1. Ce-doped polar orthorhombic HfO2 (Pca2₁) with Ce on 12.5% of cation sites, (001) film at -2% biaxial strain, one quasi-random Hf28Ce4O64 cell, uniform polarization reversal with the polar and spacer layers swapping roles: DFT (r2SCAN) (remark: the same calculation in r2SCAN+rVV10 missed its lab check; real films switch at far lower fields) forward intrinsic coercive field (maximum-slope estimate from the switching path) 15.1 MV/cm, theoretical intrinsic coercivity from the steepest slope of the polarization-reversal path, backward 13.7 MV/cm
2. a-In-Ga-O (cation ratio In:Ga = 1:1), O atom (bonded to 1 In and 2 Ga; 2.75 Å from the defect) at interstitial H (charge -1; as H on metal; nearest metals Ga at 1.5 Å, Ga at 2.6 Å, Ga at 2.9 Å, In at 2.9 Å and Ga at 3.0 Å): HSE06 on r2SCAN geometries (remark: such values missed their lab check; a learned potential made the glass; usually not the lowest form at this charge; includes a lasting rearrangement of the glass) ¹⁷O quadrupolar coupling constant C_Q 6.26 MHz
3. bixbyite-structure In2O3(111) fluorinated to 3.4 F per nm², ligand transfer F* + HBr → Br* + HF, which hands Br to a top In atom (originally bonded to 3 O and 3 F), 1.78 nm² cell: transition-state theory on HSE06-D3(BJ)//r2SCAN+rVV10 (remark: r2SCAN+rVV10 missed its lab check on barriers; a barrierless path may exist) log10 of the rate in s⁻¹ at which a free site reacts over the barrier with the gas at 1 Torr, 150 °C 0.6, log10 of the rate in s⁻¹ at which a free site reacts over the barrier with the gas at 1 Torr, 250 °C 0.9, log10 of the rate in s⁻¹ at which a free site reacts over the barrier with the gas at 1 Torr, 350 °C 1.1
4. fluorine interstitial in the subsurface region of tetragonal MoSi2(112) (Si-terminated), the most weakly bound atom of an adsorbed layer of 9.7 F atoms/nm² (8 per cell), with the others left on the surface, most stable site 2.15 to 4.3 Å deep: r2SCAN+rVV10 on rescaled rev-vdW-DF2 geometries (remark: the same calculation in rev-vdW-DF2 missed its lab check on pure metals; a whole plane shifted sideways, so it may depend on the slab's size) energy referenced to fluorine adsorbed on the surface 6.38 eV